{"compound": "orthorhombic Ag₅ZnGa₂", "space_group": "Pbam", "method": "r2SCAN", "energy width ΔE of the hyperbolic window [eV]": 0.00, "mean imaginary part of the interband dielectric function from 800 to 2500 nm": 34}